formula & symmetry & case & theory & remark & result \\
\hline
Hf3Cu & #123 & - & r²SCAN & - & density of states within about 0.2 eV of the Fermi level 0.773 states/eV per atom; mean Fermi velocity 2.686 10⁵ m/s \\
Ti2MoAl & - & thin film exposing the (110) face, t ≈ 14 Å, outermost Ti atoms replaced with Nb & GGA-PBEsol & - & density of states within about 0.2 eV of the Fermi level 0.817 states/eV per atom \\
SrCaPtAl & #160 & - & TM & - & density of states within about 0.2 eV of the Fermi level 0.775 states/eV per atom; mean Fermi velocity 4.347 10⁵ m/s \\
(010)-oriented CaNbBi2O8 surface & #65 & film thickness 10.7 Å & HSE12 & - & density of states within about 0.2 eV of the Fermi level 0.084 states/eV per atom \\
(100)-oriented Pd5Sn surface & #12 & film thickness 12.4 Å & HSE12 & - & density of states within about 0.2 eV of the Fermi level 0.297 states/eV per atom \\
(101)-oriented La3Ti2N6 surface & #139 & film thickness 3.9 Å & HISS & - & density of states within about 0.2 eV of the Fermi level 0.329 states/eV per atom \\
(100)-oriented LaRhSi2 surface & #11 & film thickness 8.8 Å & r²SCAN & - & density of states within about 0.2 eV of the Fermi level 0.438 states/eV per atom \\
GaAlAs2 & #44 & - & LDA & - & density of states within about 0.2 eV of the Fermi level 0.390 states/eV per atom \\
(100)-oriented Ca2Ni2Ge surface & #15 & film thickness 8.9 Å & HSE06 & doubtful & density of states within about 0.2 eV of the Fermi level 0.461 states/eV per atom \\
(100)-oriented AgCu4Al2 surface & #139 & film thickness 7.5 Å & GGA-PBEsol & - & density of states within about 0.2 eV of the Fermi level 0.327 states/eV per atom \\
(11-20)-oriented VTa2NbC4 surface & #160 & film thickness 6.2 Å & r2SCAN+SOC & - & density of states within about 0.2 eV of the Fermi level 0.465 states/eV per atom \\
BaAu2GaGe & #129 & - & HSE06 & - & density of states within about 0.2 eV of the Fermi level 0.357 states/eV per atom \\
Sc4SiTe3 & I4/mmm & (100) surface, 5.7 Å film & GAM & - & density of states within about 0.2 eV of the Fermi level 0.605 states/eV per atom \\
HfZrTaSe6 & #146 & free-standing 2D crystal, 2L & HSE06+D3(BJ) & - & density of states within about 0.2 eV of the Fermi level 0.307 states/eV per atom \\
(10-10)-oriented Mo2PtC surface & #164 & film thickness 5.0 Å & r2SCAN+SOC & doubtful & density of states within about 0.2 eV of the Fermi level 0.723 states/eV per atom \\
Pd7CuAs2 & I4/mmm & - & HSEsol & - & density of states within about 0.2 eV of the Fermi level 0.349 states/eV per atom \\
(110)-oriented TiMo2Al surface & #216 & film thickness 11.0 Å & r²SCAN & - & density of states within about 0.2 eV of the Fermi level 0.690 states/eV per atom \\
(100)-oriented CoSi surface & #62 & film thickness 7.9 Å & r2SCAN+rVV10 & - & density of states within about 0.2 eV of the Fermi level 0.485 states/eV per atom; spin polarisation near the Fermi level -2.01 %; largest spin moment on one atom 1.266 μB \\
(110)-oriented Sc3AuAl2 surface & #123 & film thickness 7.2 Å & GGA-PBEsol & - & density of states within about 0.2 eV of the Fermi level 0.996 states/eV per atom \\
(001)-oriented Ti3V2N4 surface & #12 & film thickness 6.2 Å & HSE06 & - & density of states within about 0.2 eV of the Fermi level 0.401 states/eV per atom \\
Sr4RhAg & - & (010) film, about 14 Å thick (on the ordered crystal's own axes) & GGA-PBEsol & - & density of states within about 0.2 eV of the Fermi level 0.679 states/eV per atom \\
(010)-oriented CuInGa3 surface & #11 & film thickness 5.8 Å & r²SCAN & - & density of states within about 0.2 eV of the Fermi level 0.366 states/eV per atom \\
Ti2VSi6 & #21 & - & r²SCAN & - & density of states within about 0.2 eV of the Fermi level 0.321 states/eV per atom \\
(110)-oriented zircon-type GdCrO4 surface & - & film thickness 5.1 Å & PBEsol+SOC & - & density of states within about 0.2 eV of the Fermi level 0.560 states/eV per atom; largest spin moment on one atom 6.755 μB; largest orbital moment on one atom, in size 0.018 μB \\
PrCoGe & #129 & - & HSE06 & - & density of states within about 0.2 eV of the Fermi level 0.449 states/eV per atom; spin polarisation near the Fermi level 1.74 %; largest spin moment on one atom 1.894 μB \\
(001)-oriented Ti2TaW2Mo4 surface & #12 & film thickness 20.1 Å & r²SCAN & - & density of states within about 0.2 eV of the Fermi level 0.791 states/eV per atom \\
SbSe2 & #166 & - & r2SCAN-L & - & density of states within about 0.2 eV of the Fermi level 0.656 states/eV per atom \\
RhTeS2 & R-3m & (11-20) surface, 5.3 Å film & HSE06 & - & density of states within about 0.2 eV of the Fermi level 0.308 states/eV per atom \\
Ta2Al & - & thin film exposing the (101) face, t ≈ 10 Å, outermost Al atoms replaced with B & HSE06 & - & density of states within about 0.2 eV of the Fermi level 0.450 states/eV per atom \\
TaPd2 & Immm & (100) surface, 7.1 Å film & rev-vdW-DF2 & - & density of states within about 0.2 eV of the Fermi level 0.813 states/eV per atom \\
(100)-oriented Ti2VGe2 surface & #127 & film thickness 13.1 Å & r2SCAN+D3(BJ)-ATM & - & density of states within about 0.2 eV of the Fermi level 0.608 states/eV per atom; spin polarisation near the Fermi level -35.47 %; largest spin moment on one atom 2.167 μB \\
(010)-oriented MgIn2 surface & #8 & film thickness 6.7 Å & HSEsol & - & density of states within about 0.2 eV of the Fermi level 0.323 states/eV per atom \\